{"compound": "NaSc7Hf2N10", "space_group": "R3m", "system": "no spin", "method": "r2SCAN", "ΔE_f [eV per atom]": -2.00}
{"compound": "Ti5Ru10Sn2Si3", "space_group": "C2/m", "system": "(30-2) surface", "method": "r²SCAN+rVV10", "surface energy [J/m^2]": 2.75}
{"compound": "(01-13) BaLa2GeS2 surface", "space_group": "P-3m1", "method": "r2SCAN", "surface energy [J/m^2]": 0.67}
{"compound": "(311) Ag5Ta4O12 surface", "space_group": "F-43m", "method": "r2SCAN", "remark": "perhaps lowered by a distortion", "surface energy [J/m^2]": 0.75}
{"compound": "La3Y2Hf5N10", "space_group": "C2/m", "method": "PBEsol", "volume [Å³/atom]": 13.5}
{"compound": "HfTi2Ir5", "space_group": "Amm2", "method": "r2SCAN", "decomposition energy (negative if stable) [meV per atom]": 1, "total DOS at the Fermi energy [per eV per atom]": 0.48}
{"compound": "Ti2Re3Al", "space_group": "P63/mmc", "system": "(10-12) surface", "method": "r2SCAN", "surface energy [J/m^2]": 2.81}
{"compound": "Ag4Zn3", "space_group": "I4/mmm", "method": "r2SCAN", "magnetization M [Bohr magnetons per atom]": 0.00}